Computed values

## amorphous ternary oxide containing gallium and zinc in a mole ratio of 1 to 2, O atom (bonded to 1 Ga and 2 Zn; 2.56 Å from the defect) at interstitial H (charge -1; as a hydroxyl; nearest metals Ga at 2.3 Å, Ga at 2.5 Å, Ga at 2.5 Å, Zn at 3.0 Å and Zn at 3.5 Å)
r2SCAN results
remark: not checked against measurements; a learned potential made the glass; metals trap two of the electrons, and in HSE06 such forms are almost never as stable as charge +1; without the cell's charged background, about 0.2 eV higher per unit of positive charge; with the core hole its sign may differ
initial-state O 1s binding-energy shift (relative to its element's mean in the defect-free film): -0.77 eV
initial-state O 1s binding-energy shift (relative to the same atom without the defect): -0.53 eV